Calculated properties

Compound	System	Theory	Remark	Al 2p3/2 core-level binding energy relative to E$_{F}$ (calibrated against one experimental peak) [eV]	Aluminum 2p3/2 core-electron binding energy shift (ΔCEBE) from the same level in the substrate [eV]
adsorbate-free Al(111)	surface Al atom (bonded to 6 Al, and to Cl and W of the adsorbate; 0.3 Å above the adsorbate-free surface's top heavy atom) beside the adsorbed product of the step WCl5 → WCl4* + Cl*, surface coverage 0.91 nm⁻²	RPBE ΔSCF on r2SCAN+rVV10 geometries	its lab check passed, but had no case like this; the product may have lower forms	73.19	0.55